compound, symmetry, system, theory, remark, result
the aqueous cleavage of the Si-H bond of Si(GeH3)(SiH3)(OH)-H (a cluster model of SiGe) by HF2⁻, -, "3 further explicit waters, etchant at 1 mol/L, associative path", ωB97M-V/SMD//B3LYP-D4, this method missed its lab check; the change with temperature is unreliable, "free energy of activation ΔG_act (80 °C, max. rise from reactants or any prior minimum) 62.0 kJ/mol; base-10 logarithm of the per-bond Eyring rate in s⁻¹ at 80 °C and an etchant concentration of 1 mol L⁻¹ 3.7"
H/Si(100)-(2×1) at one H per dimer atom, -, "reaction H2 → H* + H* (opening one of the surface's Si-Si bonds), 1.18 nm² of surface per supercell", ωB97M-V//r2SCAN+rVV10, not checked against measurements, "ΔE, separated reactants → adsorbed products -0.33 eV"
Nb₂F₅, "Im3̄m, cubic", -, r2SCAN+rVV10//rev-vdW-DF2, has imaginary modes; open d shells are described poorly without a U; only collinear orders in a small cell were searched, net magnetisation per formula unit 0.33 μ_B; maximum on-site magnetic moment 0.12 μ_B
Ti at the symmetric Σ7 (213̄0)[0001] tilt GB in hexagonal close-packed Ru, -, GB solute coverage = 1.64 atoms nm⁻², r²SCAN, this method missed its lab check, "segregation energy at the most favorable segregation site, referenced to the lowest-energy bulk Ru site (negative means segregation is favorable) -0.97 eV"
clean Mo(110), -, "reaction [O]* + Mo(CO)6 → [O]Mo(CO)5* + CO at a full inhibitor layer of butanoic acid (bound by nPrCOOH → C4H7O* + O* + ½ H2; 3.9 per nm²), 1.54 nm² of surface per supercell", r2SCAN+rVV10, an unconfirmed saddle, "Bader atomic charge of the O atom taking part in the reaction, at the transition state -1.16 e; Bader atomic charge of the Mo atom taking part in the reaction, at the transition state 1.56 e; Bader atomic charge of the C atom taking part in the reaction, at the transition state 1.13 e"
HfN, "Fm3̄m, cubic", "vacancy-mediated Si diffusion, substituting for N, as a complex with a vacant N site", optB86b-vdW on r2SCAN geometries, not checked against measurements, binding energy of the solute–vacancy pair (positive values mean binding) 0.23 eV
gas-phase dissociation V(O)Me3⁻ → V(O)Me2⁻ + CH3, -, -, ωB97M-V//ωB97X-D3(BJ), "not checked against measurements; unsure, as CCSD(T) disagrees", dissociation energy D_0 2.31 eV
amorphous HfO₂ with 6.7×10¹⁴ OH/cm², -, "reaction OH* + Hhfac → hfac* + H2O (Hhfac = hexafluoroacetylacetone (enol)), cell footprint 1.19 nm², gas pressure set to 10 Pa", transition-state theory on optB88-vdW//r2SCAN+rVV10, r2SCAN+rVV10 missed its lab check on sticking probabilities; one patch of a glass that a learned potential made; other bonds change too; with estimated vibrations, log10(k_rev/s⁻¹) at 250 °C 6.5
gas-phase ligand exchange MoO2Cl2 + Al(N(CH3)2)3 → MoO2(N(CH3)2)Cl + Al(N(CH3)2)2Cl, -, -, ωB97X-D3(BJ), -, entropy of reaction at 298 K and 1 bar 20.9 J/(mol K); ZPE contribution to the enthalpy of reaction 1.3 kJ/mol
F-atom loss on electron ionization of gaseous MoF₄Cl₂ (products: MoF₃Cl₂⁺ + F + 2 e⁻), -, -, r2SCAN-D4//ωB97X-D3(BJ), not checked against measurements, thermodynamic threshold energy at 0 K 12.90 eV
amorphous indium zinc oxide with an atomic In:Zn ratio of 1:3, -, "O atom (bonded to 1 In and 4 Zn; 2.92 Å from the defect) at an O vacancy holding two H (charge 0; as two H on metals; the missing O was bonded to 1 In and 3 Zn; nearest metals Zn at 2.1 Å, Zn at 2.1 Å, Zn at 2.3 Å, In at 2.3 Å and Zn at 3.2 Å)", r²SCAN, such values missed their lab check; a learned potential made the glass, ¹⁷O quadrupole coupling C_Q (eQV_zz/h) 1.54 MHz; asymmetry parameter η of the electric field gradient tensor 0.40
gas-phase dissociative ionization e⁻ + Hf(OEt)3 → Hf(OEt)2⁺ + OEt + 2 e⁻, -, -, B2GP-PLYP-D3(BJ)//ωB97X-D3(BJ), not checked against measurements; a structure keeps a stray imaginary mode, thermodynamic threshold energy at 0 K 10.93 eV
amorphous SiO₂ with 4.1×10¹⁴ OH/cm², -, "reaction O-H* + Ru(EtCp)2 → O-Ru(EtCp)* + EtCpH (Ru(EtCp)2 = bis(ethylcyclopentadienyl)ruthenium) at a full inhibitor layer of hexamethyldisilazane (bound by SiMe3(NHSiMe3) + H* → SiC3H9* + SiC3H11N; 2.8 per nm²), 1.45 nm² of surface per supercell", r2SCAN+rVV10, "not checked against measurements; from a constrained structure, not a true saddle; one patch of a glass that a learned potential made; the slab has a lower form", ΔE_TS (vs. separated reactants) 4.93 eV; activation barrier from the adsorbed state 5.54 eV
the reaction SiH3N(C(CH3)(NCH(CH3)2))(CH(CH3)2)* → iPr-amd* + SiH3* on Co(0001), -, "iPr-amd: N,N'-diisopropylacetamidinate", optB88-vdW//rev-vdW-DF2, not checked against measurements, Δ_rE for separately adsorbed species -1.94 eV
vitreous MgSiO₃, -, "reaction Si-O + HF → Si-F + H-O of one molecule with one Si-O bond, single typical site, bond length 1.61 Å, target Si coordination: 4 O, leaving O coordination: 2 Si and 1 Mg, angles to the bond at O: 126°, 130°", rev-vdW-DF2 on r2SCAN+rVV10 geometries, the same calculation in r2SCAN+rVV10 missed its lab check on reaction energies; a learned potential made the glass; other bonds change too; the search is unsure in glasses with a metal; the attacked bond doesn't fully break, ΔE_r with respect to the isolated gas molecule and the empty glass host (exothermic if < 0) 0.15 eV
amorphous InGaZnO4, -, "O atom (bonded to 2 In and 2 Zn; 3.69 Å from the defect) at an O vacancy (charge 0; the missing O was bonded to 3 In and 1 Zn; nearest metals Zn at 1.6 Å, In at 2.0 Å, In at 2.3 Å, In at 2.5 Å and Zn at 3.0 Å)", HSE06 on r2SCAN geometries, such values missed their lab check; a learned potential made the glass, ¹⁷O quadrupole coupling C_Q (eQV_zz/h) -3.25 MHz
amorphous TiO₂ with 4.1×10¹⁴ OH/cm², -, "reaction [C2H3O2]* + Ru(tmm)(CO)3 → [C2H3O2]Ru(tmm)(CO)2* + CO (Ru(tmm)(CO)3 = tricarbonyl(trimethylenemethane)ruthenium) at a full inhibitor layer of acetic acid (bound by AcOH + OH* → C2H3O2* + H2O; 4.1 per nm²), less one molecule per cell,, 1.46 nm² of surface per supercell", r2SCAN+rVV10, not checked against measurements; one patch of a glass that a learned potential made, "ΔE, separated reactants → adsorbed products 0.80 eV; overall energy change of reaction from isolated reactants to isolated products 1.02 eV"
clean W(110), -, "SiH3(NSi2H6) adsorbed, cell footprint 1.13 nm², gas pressure set to 10 Pa", transition-state theory on r2SCAN+rVV10, -, "log10(equilibrium coverage) of the molecularly adsorbed species at 250 °C, as a fraction of sites and with reactions neglected 0.0"
isolated neutral Li–Li atom pair, -, "state: lowest found, energy reference: free atoms", scalar-relativistic MP2, "not checked against measurements; less sure, as one determinant describes the pair poorly", energy relative to the separated atoms at R = 0.7 Å 18.48 eV; energy relative to the separated atoms at R = 0.8 Å 12.30 eV; energy relative to the separated atoms at R = 0.9 Å 8.666 eV; energy relative to the separated atoms at R = 1 Å 6.453 eV; energy relative to the separated atoms at R = 1.1 Å 5.026 eV; energy relative to the separated atoms at R = 1.2 Å 4.040 eV
the reaction HCl* → Cl* + H* on Rh(111) precovered with 7.9 CO per nm², -, 1.01 nm² cell, RPBE//rev-vdW-DF2, the clean surface's value is doubtful, "ΔE_a,app (covered − clean), with gas-phase reference states 0.58 eV"
a-In–Ga–Zn–O with cation ratio In:Ga:Zn = 10:1:1, -, "In atom (bonded to 5 O; 2.85 Å from the defect) at interstitial H (charge -1; as a hydroxyl; nearest metals In at 2.5 Å, In at 2.8 Å, In at 2.8 Å, Ga at 2.8 Å and Zn at 2.9 Å)", HSE06 on r2SCAN geometries, "such values missed their lab check, which had only other elements; a learned potential made the glass; it may ionize in a larger cell; metals trap two of the electrons, and in HSE06 such forms are almost never as stable as charge +1; includes a lasting rearrangement of the glass", indium-115 quadrupolar coupling C_Q 271 MHz
amorphous Si3N4 with 4.3 NH2 and 4.3 NH per nm², -, "reaction [C6H5S]* + MoO2Cl2 → Cl* + [C6H5S]MoO2Cl at a full inhibitor layer of benzenethiol (bound by PhSH + NH2* → C6H5S* + NH3; 3.4 per nm²), less one molecule per cell,, 1.16 nm² cell", rev-vdW-DF2//r2SCAN+rVV10, not checked against measurements; its edge-sharing tetrahedra may be unusually reactive; one patch of a glass that a learned potential made; the slab has a lower form, "ΔE_TS (vs. separated reactants) 1.13 eV; activation barrier from the adsorbed state 1.99 eV; ΔE, separated reactants → adsorbed products -0.63 eV; overall energy change of reaction from isolated reactants to isolated products 0.10 eV"
monoclinic ZrO2, P21/c, "Ge on Zr's site, charge -1, spin 1/2, about C1 symmetry", PBEsol on HSE06 geometries, this charge is never the stable one, combined contribution of all germanium atoms to the net spin magnetisation 0.43 electrons; combined contribution of all oxygen atoms to the net spin magnetisation 0.49 electrons; combined contribution of all zirconium atoms to the net spin magnetisation 0.08 electrons
isolated neutral Si–Nb atom pair, -, "niobium projectile, silicon target at rest, energies in the laboratory system, classical scattering by the repulsive branch of the lowest state identified", scalar-relativistic r2SCAN, not checked against measurements, nuclear stopping cross section at 431 eV 582 eV Å²; nuclear stopping cross section at 1292 eV 1040 eV Å²; nuclear stopping cross section at 4308 eV 1670 eV Å²; nuclear stopping cross section at 12924 eV 2390 eV Å²